First-principles data

| formula | symmetry | case | functional | remark | result |
|---|---|---|---|---|---|
| AlBN2 | R3m | on the lattice of GaBN2 | r²SCAN | - | frequency of the lowest Γ-point optical mode (negative values denote imaginary frequencies) 315.9 cm⁻¹ |
| F6PtRb | R-3m | - | SCAN | - | calculated electronic band gap 0.00 eV |
| Hf2O8SiTi | P2/m | under an applied pressure of 9 GPa | r²SCAN | - | directionally averaged hole effective mass (harmonic mean) 1.795 m0 |
| TiMoN2 | R-3m | - | MACE-MPA-0 (machine-learned potential) | - | isotropic shear modulus μ (Hill approximation) 114.0 GPa; E_VRH 300.9 GPa; elastic stiffness c11 444.7 GPa; elastic stiffness c12 195.0 GPa; elastic stiffness c13 206.5 GPa; elastic stiffness c33 398.1 GPa |
| Mg2Y2O5 | P63/mmc | - | r²SCAN | doubtful | directionally averaged hole effective mass (harmonic mean) 1.509 m0 |
| Al2GaInO6 | Cm | - | SevenNet-0 (machine-learned potential) | doubtful: it relaxed to a cell whose proportions differ from the given one's by over 8% | E_f -2.30 eV per atom |
| KLiZn3O4 | Cm | +1.5% biaxial strain in the (001) plane, other dimensions held | LDA | - | calculated Eg^dir 1.673 eV |
| NbS6SnV | Cm | - | rev-vdW-DF2 | - | magnetization M 0.10 Bohr magnetons per atom |
| LuTaO4 | Cmc21 | +2% uniaxial strain along [001] | PET-MAD-S 1.6+D3(BJ) (machine-learned potential) | - | strain energy 3.252 meV atom⁻¹; σ (uniaxial, tension positive) 4.070 GPa |
| C6H6Cl2N2O | P-1 | - | r2SCAN+D3(BJ) | - | volume 11.1 Å³/atom |
| C3S8 | P-1 | under an applied pressure of 2 GPa | optB88-vdW | - | calculated electronic band gap 1.17 eV |
| carbon dioxide-III | - | - | HSE06+D3 | - | calculated electronic band gap 8.33 eV |